gas-phase dissociative ionization e⁻ + Ir(NMe2)2 → Ir(NMe2) + NMe2⁺ (rearranged) + 2 e⁻; r²SCAN-D4//ωB97X-D3(BJ) (remark: not checked against measurements); thermochemical reaction threshold ΔE(0 K) 9.42 eV
intermediate of the gas-phase ligand exchange MoCp2Cl2 + AlH3 → MoHCpCl2 + AlH2Cp, on the singlet surface, new bonds made with the old ones still present; ωB97X-D3(BJ); r(Mo–C) of the scissile bond 2.37 Å; Mayer bond index of the Mo-C bond that the reaction cleaves 1.13; r(Al–H) of the scissile bond 1.68 Å; Mayer bond index of the Al-H bond that the reaction cleaves 0.40; Mo-H internuclear distance for the bond formed in going from reactants to products 1.73 Å; molybdenum-hydrogen bond order from Mayer analysis for the bond that the reaction forms 0.54
the aqueous cleavage of the Al-Sb bond of Al(OH)2(H2O)-SbH2 (a cluster model of AlSb) by H3PO4, 3 further explicit waters, etchant at 1 mol/L, a path on which the metal first binds the new group; LC-ωPBE-D3(BJ)/SMD//B3LYP-D4 (remark: this method missed its lab check; includes the metal's uptake of water; the metal may hold too few waters); ΔG of the first intermediate (bond unbroken, new non-aqua ligand on the metal) vs. separated reactants at 25 °C -44.9 kJ/mol; ΔG‡(TS2) with respect to the separated reactants for Al–Sb bond scission at 25 °C -12.9 kJ/mol; Gibbs energy of the second intermediate relative to the separated reactants (with the bond broken and a new group other than water on the metal, 25 °C) -44.7 kJ/mol; Gibbs free energy of TS3 (H transfer) relative to the separated reactants at 25 °C -41.9 kJ/mol
4H-SiC (space group P63mc), Si on C's site next to interstitial F, 4H polytype, charge 0, spin 1/2, on the hexagonal site of C, about Cs symmetry, nucleus: F with 4 Si at 1.90 to 2.07 Å, part of the defect, 1.9 Å from the atom with the most spin; PBEsol on HSE06 geometries (remark: this charge is never the stable one); ∫(ρ↑ − ρ↓) dV over the atom's Voronoi cell 0.068 electrons
reaction Rh(MeCp)* + O* → Rh* + cyclo[C(CH3)(O)CHCHCHCH]* on Rh(100); harmonic transition-state theory on optB88-vdW//rev-vdW-DF2 (remark: the same calculation in rev-vdW-DF2 missed its lab check on barriers; a ligand is bound by another atom than usual; an adsorbate's ring lies on the surface, and has nearly left its metal; the saddle is only one stage's, and another may be higher; DFT didn't follow the whole path); log10(kf/s⁻¹) at 200 °C, per site at unit coverages -6.0; log10(kf/s⁻¹) at 300 °C, per site at unit coverages -2.7; log10(kf/s⁻¹) at 400 °C, per site at unit coverages -0.4
HfO2 (amorphous) on MoS2 (monolayer), S atom (bonded to 3 Mo at 2.35 to 2.36 Å; 3.2 Å from the defect's centre; 1.5 Å into the monolayer MoS2 from the other interface) at an S vacancy (charge 0; 1.5 Å into the monolayer MoS2 from the interface) in a stack; HSE06 ΔSCF on HSE06+D3(BJ) geometries (remark: atoms' shifts narrowly missed their lab check; one small model of the interface); defect-induced shift in the S 2p binding energy of the same atom -0.06 eV
hafnium carbide (space group Fm-3m), vacancy-mediated migration of Ga, substitutional on the C site, paired with V_C; DFT (r2SCAN); μ(Ga) in the lowest-energy state 0 μ_B; relaxation volume in the lowest-energy state 12.7 Å3; d_min(Ga-Hf) in the lowest-energy configuration 2.51 Å
amorphous InZnO_x (In/Zn = 5/1), O atom (bonded to 2 In and 1 Zn; to 3 In and 1 Zn without the defect; 3.69 Å from the defect) at interstitial H (charge -1; as a hydroxyl; nearest metals Zn at 2.4 Å, Zn at 2.4 Å, Zn at 2.5 Å, In at 2.5 Å and In at 3.1 Å); DFT (r2SCAN) (remark: such values missed their lab check; a learned potential made the glass; metals trap two of the electrons, and in HSE06 such forms are almost never as stable as charge +1; includes a lasting rearrangement of the glass); NQCC C_Q for ¹⁷O -5.22 MHz; quadrupolar asymmetry parameter ηQ 0.87